Calculated properties

Mn3Sn [#194] by LDA (remark: doubtful: it includes the strain energy of another functional's geometry) → ΔEf 0.26 eV/atom
(010)-oriented FeB-type zirconium monosilicide surface, 7.6-Å-thick slab by PBE → specific surface energy 1.80 J m-2